DFT results

Q: What does r2SCAN ΔSCF on r2SCAN+rVV10 geometries give for a Hf atom (in C6H18HfN3; bonded to 3 N, and to 2 O of the surface) of the adsorbed product of the step O-H* + Hf(NMe2)4 → O-Hf(NMe2)3* + HNMe2 on amorphous InGaZnO₄ with a surface OH density of 6.9 nm⁻² (at a coverage of 0.86/nm²) (remark: its lab check passed, but had no case like this; one small patch, and a learned potential made the glass; the surface is metastable, as it has a lower form; its calibration, in a metal, may not carry over; the product may have lower forms; less sure for a transition metal in a compound)?
A: The BE(Hf 4f7/2) relative to E_vac of the surface prior to adsorption (single-line experimental calibration) is 20.27 eV.

Q: What does collision theory for hard spheres 5 Å across give for the bimolecular gas-phase exchange TaBr₅ + AlH(CH₃)₂ → TaHBr₄ + Al(CH₃)₂Br (remark: not checked against measurements; no saddle was found, and the real rate may be far lower)?
A: The common logarithm of an upper bound on the second-order rate coefficient in cm³ molecule⁻¹ s⁻¹ at 100 °C in the infinite-pressure limit is -9.5, the common logarithm of an upper bound on the second-order rate coefficient in cm³ molecule⁻¹ s⁻¹ at 200 °C in the infinite-pressure limit is -9.5, the common logarithm of an upper bound on the second-order rate coefficient in cm³ molecule⁻¹ s⁻¹ at 300 °C in the infinite-pressure limit is -9.4 and the common logarithm of an upper bound on the second-order rate coefficient in cm³ molecule⁻¹ s⁻¹ at 400 °C in the infinite-pressure limit is -9.4.

Task: estimate the r2SCAN with spin–orbit coupling result for Cs5Hg19 (space group I4/m) (r2SCAN structure).
Answer: areal ballistic conductance for transport normal to the (001) plane 0.103 ×10¹⁵ S/m², areal ballistic conductance for transport normal to the (100) plane 0.172 ×10¹⁵ S/m², areal ballistic conductance for transport normal to the (110) plane 0.170 ×10¹⁵ S/m², areal ballistic conductance for transport normal to the (101) plane 0.146 ×10¹⁵ S/m² and areal ballistic conductance for transport normal to the (111) plane 0.155 ×10¹⁵ S/m²

Q: What does transition-state theory on r2SCAN+rVV10 (no better than guessing on published processes) give for the initial uptake of HfCl4 after the inhibitor aniline (100 Pa; a full layer wherever it stays) on bare NiSi(010), in the setting Pnma, whose b is the shortest axis versus amorphous SiO2 with 4.1 OH per nm² (precursor pressure at the surface 10 Pa) (remark: this method missed its lab check on sticking probabilities; first steps on ideal surfaces, not a film's selectivity; one patch of a glass that a learned potential made; the slab has a lower form; this approach missed its lab check on selectivity; uptake on NiSi(010) is rough)?
A: The log10 of the uptake rate on NiSi(010) over that on SiO₂ at 250 °C is -14.2 and the log10 of the uptake rate on NiSi(010) over that on SiO₂ at 350 °C is -12.6.

Task: estimate the DFT-r2SCAN result for an O atom (bonded to 3 In and 1 Zn; 3.12 Å from the defect) at an O vacancy holding two H (charge 0; as two H on metals; the missing O was bonded to 2 In, 1 Ga and 1 Zn; nearest metals Ga at 2.2 Å, Zn at 2.2 Å, In at 2.2 Å, In at 2.3 Å and In at 3.6 Å) in amorphous In-Ga-Zn oxide (In:Ga:Zn = 10:1:1) (remark: not checked against measurements; a learned potential made the glass; with the core hole its sign may differ).
Answer: initial-state O 1s binding energy relative to the average for oxygen in the defect-free film 0.33 eV and O 1s binding energy shift without final-state effects, relative to the same atom in the absence of the defect 0.17 eV

Q: What does r2SCAN+rVV10 give for a lone Ni atom on free-standing graphene with a N–O alternately co-doped double vacancy (4 rim atoms substituted) (remark: this method missed its lab check)?
A: The E_bind at the most favourable binding site, free-atom reference, positive when bound is 4.38 eV, the adsorption energy at the most stable site relative to bulk Ni, negative if more stable than the bulk is 0.47 eV and the ΔE at the most stable site, relative to an adatom on the defect-free sheet is -3.19 eV.

Task: estimate the CCSD(T)//ωB97X-D3(BJ) result for the gas-phase dissociative electron attachment e⁻ + InH2(OEt) → InH2 + OEt⁻ (remark: not checked against measurements).
Answer: thermodynamic threshold energy at 0 K 1.78 eV

Task: estimate the DFT-PBEsol result for wurtzite GaN with Li on 8.33% of the cation sites and Ta on 8.33% of the cation sites (stress-free, one quasi-random Ga40Li4Ta4N48 cell, single domain) (remark: the same calculation in r2SCAN+rVV10 missed its lab check).
Answer: d33 4.4 pm/V, d31 -2.1 pm/V, d15 -2.9 pm/V and effective thin-film piezoelectric constant d33,f, clamped in plane, along c 3.08 pm/V

Task: estimate the transition-state theory on RPBE//r2SCAN+rVV10 result for the reaction AsH2C(CH3)3(g) → AsHC(CH3)3* + H* (dissociative adsorption) at neighbouring atoms of two dimers in one row (bare Ge and bare Ge) on clean Si(001)-2×1 (2.36 nm² cell) (remark: r2SCAN+rVV10 missed its lab check on barriers; the path was followed in a higher electronic state).
Answer: log10 of the rate constant in s⁻¹ from the adsorbed state at 400 °C 7.4, log10 of the rate constant in s⁻¹ from the adsorbed state at 600 °C 8.6, log10 of the rate constant in s⁻¹ from the adsorbed state at 800 °C 9.4 and log10 of the rate constant in s⁻¹ from the adsorbed state at 1000 °C 10.0

Task: estimate the DFT-HSE06 result for Fe on Si's site in alpha-quartz SiO2 (space group P3221) (net spin 3 μB at charge +1 and 4 μB at charge 0) (remark: from an extrapolated curve; such values missed their lab check).
Answer: Franck–Condon shift dFC in charge state +1, from the geometry of charge state 0 0.97 eV and Huang-Rhys parameter for charge state +1, from the relaxed geometry of charge state 0 21

Q: What does r2SCAN+rVV10//rev-vdW-DF2 give for the elementary step Ni(cyclo[CCHCHCHCH])* → Ni* + cyclo[CCHCHCHCH]* over NiAl(110) with mixed Al/Ni termination (remark: this method puts whole depositions too far uphill)?
A: The surface reaction energy ΔE, each adsorbate in its own cell is 0.72 eV.

Q: What does r2SCAN+rVV10 give for a zero-bias MIM junction of FE Hf₀.₅Zr₀.₅O₂(001) (Pca2_1) with Mo(110) on both sides (8 cation planes thick, ordered alloy, bcc Mo strained to fit the film, abrupt single-domain model, polarization counted from cubic fluorite, polarized from bottom to top, with one O vacancy between cation planes 5 and 6 from the bottom, on a site that is fourfold in the bulk, one per 79 Å², neutral cell, planes counted from the interface that the polarization points away from) (remark: not checked against measurements)?
A: The average Bader charge of the cations in cation plane 7 is 2.66 e and the average Bader charge of the cations in cation plane 8 is 2.27 e.

Q: What does LAK on r2SCAN geometries give for an O atom (bonded to 4 Zn; 3.46 Å from the defect) at an O vacancy holding two H (charge +2; as one H on metal and a hydroxyl; the missing O was bonded to 4 Zn; nearest metals Zn at 2.1 Å, Zn at 2.2 Å, Zn at 2.3 Å, Zn at 2.8 Å and Zn at 3.7 Å) in amorphous gallium zinc oxide with an atomic Ga:Zn ratio of 1:5 (remark: such values missed their lab check; a learned potential made the glass)?
A: The ¹⁷O quadrupolar coupling constant C_Q is 1.73 MHz.

Q: What does RPBE//rev-vdW-DF2 give for the dissociation of an adsorbed C6 chain into CCCC* and C2* on the Ir(211) surface (chain-C6: a chain of bare carbon atoms)?
A: The ETS − EIS, with the adsorbed reactant as initial state is 0.96 eV.

Q: What does LC-ωPBE-D3(BJ)/SMD//B3LYP-D4 give for the splitting of the germanium–hydrogen bond of GeH(SiH₃)₂–H (a cluster mimicking SiGe) by the HF₂⁻ anion in water (direct mechanism with no adduct intermediate, 3 additional explicit waters, etchant concentration 1 mol/L) (remark: this method missed its lab check; ωB97M-V's barriers for Ge and SiGe are far above those from measured etch rates)?
A: The overall free-energy barrier ΔG‡ (25 °C, largest climb from the reactants or any earlier minimum) is 142.5 kJ mol⁻¹ and the log10 of the pseudo-first-order Eyring rate constant per bond in s⁻¹ at 25 °C and 1 mol/L etchant is -12.2.

Task: estimate the HSE06-D3(BJ)//r2SCAN+rVV10 with a ωB97M-V cluster correction result for the etch step (*Ge)2(*GeF)SiF + F(g) → (*Ge)2SiF2 + *GeF• (F• breaking the Si-Ge dimer bond, from the Si side; Ge in place of three of the site's Si neighbours) on dimer-reconstructed Si(100)-(2×1) surface with each dimer atom capped by one F (simulation cell with a 1.18 nm² cross-section parallel to the surface) (remark: not checked against measurements).
Answer: product energy with respect to the separated reactants -4.36 eV

Task: estimate the r2SCAN+rVV10//rev-vdW-DF2 result for bond cleavage in CH₃CH₂OH* yielding CH₃CHOH* and H* on the (0001) facet of Ru after preadsorption of 1.9 C5H4Et per nm² (1.59 nm² of surface per periodic cell) (remark: the same calculation in rev-vdW-DF2 missed its lab check on clean surfaces' barriers).
Answer: ETS − EIS, with the adsorbed reactant as initial state 1.01 eV, reverse reaction barrier with respect to separately adsorbed products 1.26 eV and transition-state energy relative to the gas-phase reactant 0.17 eV

Task: estimate the RPBE//PBE0-D3(BJ) result for the gas-phase reaction SiCl2I2 → SiCl2I + I.
Answer: ΔH_rxn at 298 K 241.0 kJ mol⁻¹

Q: What does ωB97X-D3(BJ) give for gaseous V(NEtMe)4 (name: tetrakis(ethylmethylamido)vanadium)?
A: The distance from central V to ligand N is 1.854 Å, the smallest angle between two V–N bonds at the same V atom is 109 degrees and the widest N–V–N angle is 110 degrees.

Task: estimate the ωB97M-V//ωB97X-D3(BJ) result for the gas-phase ion-pair formation e⁻ + SiH2(NMe3) → SiH2⁻ + NMe3⁺ + e⁻ (remark: not checked against measurements).
Answer: thermodynamic threshold energy at 0 K 8.11 eV

Q: What does r2SCAN+rVV10 give for Gd-substituted polar orthorhombic ZrO₂ with Gd on 6.25% of cation sites and 1.56% of the O sites vacant to compensate it (lattice-matched to the polar phase's (111) plane under -1% biaxial strain, own minimum-energy orientation, cation disorder from a single Zr₃₀Gd₂O₆₃ SQS)?
A: The volume per cation site is 34.09 Å^3 and the (σxx + σyy)/2 with z along the plane normal, tensile positive is -3.0 GPa.

Task: estimate the r2SCAN+rVV10 result for one triplet O2 molecule in organosilicate glass (SiCOH) with two methyl groups to three Si (modelled as Si27C18O45H54) (at one cell's lowest site, centred 2.36 Å from the nearest atom of the undisturbed glass, closest contact O to H 2.52 Å, at rest) (remark: the glass is a bond-switching model; the search can miss sites where the gas takes an electron or reacts).
Answer: highest harmonic frequency of the guest (host atoms fixed) 1640 cm⁻¹, harmonic vibrational frequency of the guest's 2nd highest mode with the glass atoms frozen 130 cm⁻¹, 3rd largest harmonic wavenumber of the guest species with the host immobilized 110 cm⁻¹, rigid-host harmonic frequency ω of guest mode 4 (in descending order of frequency) 90 cm⁻¹, rigid-host harmonic frequency ω of guest mode 5 (in descending order of frequency) 70 cm⁻¹ and rigid-host harmonic frequency ω of guest mode 6 (in descending order of frequency) 50 cm⁻¹

Q: What does RPBE//rev-vdW-DF2 give for the reaction CH₃CH(CH)NC(CH₃)NCH(CH)CH₃* + O* → CH₃CH(C)NC(CH₃)NCH(CH)CH₃* + OH* on the Co(0001) surface (remark: not checked against measurements)?
A: The surface reaction energy ΔE, each adsorbate in its own cell is 0.11 eV.

Task: estimate the DD-PBE0 on HSE06 geometries result for the oxygen-vacancy pair (Oᵢ–Va(Si)) in 4H-silicon carbide (4H polytype, charge +1, spin 1/2, on the hexagonal site of Si, about Cs symmetry, nucleus: Si with 4 C at 1.88 to 1.89 Å, 4.59 Å from the atom with the most spin) (remark: a lower, rearranged state exists).
Answer: Voronoi spin population of the atom 0.007 electrons